First-principles data

With r2SCAN, we obtain for L10 VIr [P4/mmm] a DOS within ~0.2 eV of EF of 1.018 states/eV per atom and a mean Fermi velocity ⟨vF⟩ of 4.639 10⁵ m/s.
With r²SCAN+SOC, we obtain for Mg3RhGa2 [Immm] (+2% [100] uniaxial strain) a DOS within ~0.2 eV of EF of 0.426 states/eV per atom, a strain energy per atom of 0.076 meV/atom and a σ_uniaxial (tensile > 0) of 0.173 GPa.
With PBEsol, we obtain for L12 AlCu3 [Pm-3m] (at 3 GPa) a DOS within ~0.2 eV of EF of 0.295 states/eV per atom and a mean Fermi velocity ⟨vF⟩ of 10.82 10⁵ m/s.
Calculations on AgZr3 [I4/mmm] with HISS yield a DOS within ~0.2 eV of EF of 0.985 states/eV per atom and a mean Fermi velocity ⟨vF⟩ of 3.205 10⁵ m/s.
Calculations on Cu3Zn2Al [Cmmm] with PBEsol+D3(BJ) yield a DOS within ~0.2 eV of EF of 0.202 states/eV per atom.
With PBEsol, we obtain for Hf5S [C2/m] a DOS within ~0.2 eV of EF of 1.025 states/eV per atom.
With r²SCAN+SOC, we obtain for Zr3N2 [R-3m] (-2.4% [1-100] uniaxial strain) a DOS within ~0.2 eV of EF of 0.385 states/eV per atom.
With rVV10, we obtain for Pd2Ga3 [P-3m1] a DOS within ~0.2 eV of EF of 0.248 states/eV per atom.
Calculations on TiAu2Zn [P4/mmm] (same cell size and shape as ScAu2Zn) with OFR2 yield a DOS within ~0.2 eV of EF of 0.617 states/eV per atom, a mean Fermi velocity ⟨vF⟩ of 4.814 10⁵ m/s, a spin polarization around the Fermi energy of 25.46 % and a highest spin moment of any atom of 0.751 μB.
Calculations on TiNbSe4 [P2/m] with r²SCAN+rVV10 yield a DOS within ~0.2 eV of EF of 0.463 states/eV per atom.
With SG4, we obtain for Nb4WMo [P-3m1] a DOS within ~0.2 eV of EF of 0.939 states/eV per atom.
With LDA, we obtain for In2AlAs3 [Cm] (same cell size and shape as In2AlSb3) a DOS within ~0.2 eV of EF of 0.379 states/eV per atom.
With PBEsol, we obtain for SrAs2 [P21/m] a DOS within ~0.2 eV of EF of 0.142 states/eV per atom.
Calculations on Au3Ag2 [C2/m] ((001) plane strained biaxially by +1.2%) with r²SCAN+rVV10 yield a DOS within ~0.2 eV of EF of 0.248 states/eV per atom, a strain energy per atom of 1.661 meV/atom and an average in-plane stress (tensile positive) of 1.318 GPa.
With optPBE-vdW, we obtain for Sc2Ge [P-3m1] a DOS within ~0.2 eV of EF of 1.345 states/eV per atom, a mean Fermi velocity ⟨vF⟩ of 1.848 10⁵ m/s, a c11 of 68.90 GPa, a c12 of 29.54 GPa, a c13 of 30.59 GPa and a c33 of 52.36 GPa.
Calculations on Ru2NiAl3 [P-3m1] ((0001) plane strained biaxially by +1.5%) with PBEsol yield a DOS within ~0.2 eV of EF of 0.239 states/eV per atom, a strain energy per atom of 7.410 meV/atom and an average in-plane stress (tensile positive) of 6.115 GPa.
Calculations on MoVB4 [Immm] with optB88-vdW yield a DOS within ~0.2 eV of EF of 0.457 states/eV per atom.
Calculations on SiSn [P3m1] ((10-10) plane strained biaxially by +2.4%) with HISS yield a DOS within ~0.2 eV of EF of 0.085 states/eV per atom.
Calculations on NbS [Pm-3m] with r2SCAN yield a DOS within ~0.2 eV of EF of 0.527 states/eV per atom.
With WC, we obtain for Nb2IrCo3 [R-3m] (on the lattice of Zr2IrCo3) a DOS within ~0.2 eV of EF of 1.618 states/eV per atom, a spin polarization around the Fermi energy of -13.73 % and a highest spin moment of any atom of 0.672 μB.
Calculations on L21 YPd2In with r²SCAN-L yield a DOS within ~0.2 eV of EF of 0.513 states/eV per atom and a mean Fermi velocity ⟨vF⟩ of 6.780 10⁵ m/s.
Calculations on Ti2CO [R3m] with PBEsol yield a DOS within ~0.2 eV of EF of 0.213 states/eV per atom, a mean Fermi velocity ⟨vF⟩ of 2.896 10⁵ m/s, a shear modulus (VRH average) of 151.7 GPa, a Hill-averaged Young's modulus of 376.2 GPa, a c11 of 471.7 GPa and a c12 of 119.6 GPa.
With HSE03, we obtain for In3Sn2 [P-3m1] a DOS within ~0.2 eV of EF of 0.484 states/eV per atom.
With PBEsol, we obtain for Ta5Ru3 [P4/mmm] (remark: doubtful: the average over energy may be far from the value at the Fermi level itself, and can even change the other way) a DOS within ~0.2 eV of EF of 1.070 states/eV per atom.
With rev-vdW-DF2, we obtain for SnTe [Pnma] a DOS within ~0.2 eV of EF of 0.027 states/eV per atom.
Calculations on MoAs2 [C2/m] with mBEEF yield a DOS within ~0.2 eV of EF of 0.278 states/eV per atom.
With HSE06, we obtain for BaCdIn3 [I-4m2] a DOS within ~0.2 eV of EF of 0.271 states/eV per atom.
Calculations on BaAuPb3 [I4mm] (on the lattice of BaAuIn3) with PBEsol yield a DOS within ~0.2 eV of EF of 0.450 states/eV per atom.
With LAK, we obtain for Au2AgSb2Sn [P-4m2] a DOS within ~0.2 eV of EF of 0.291 states/eV per atom.
Calculations on MgSc2In [P4/mmm] with HSE06 yield a DOS within ~0.2 eV of EF of 0.500 states/eV per atom, a mean Fermi velocity ⟨vF⟩ of 4.421 10⁵ m/s, a shear modulus (VRH average) of 43.30 GPa, a Hill-averaged Young's modulus of 105.8 GPa, a c11 of 114.6 GPa and a c12 of 24.75 GPa.
Calculations on Ca4CdAs [P4/mmm] with HISS yield a DOS within ~0.2 eV of EF of 0.300 states/eV per atom.
With HSE06, we obtain for GdRu2 [Fd-3m] (remark: not the ground state) a DOS within ~0.2 eV of EF of 0.568 states/eV per atom, a spin polarization around the Fermi energy of -25.75 % and a highest spin moment of any atom of 7.157 μB.